α-quartz silicon(IV) oxide, phosphorus–hydrogen defect pair (P_Si–H_i), net charge 0 e; r2SCAN; Bader charge on a single O atom at 1.7 Å from the defect centre: -1.58 e; avg. Bader charge (2 O sites, 1.8 Å from defect center): -1.56 e; Bader charge on a single O atom at 2.4 Å from the defect centre: -1.57 e; avg. Bader charge (2 Si sites, 2.7 Å from defect center): 3.23 e; Bader charge on a single O atom at 2.7 Å from the defect centre: -1.61 e; Bader charge on a single O atom at 2.8 Å from the defect centre: -1.61 e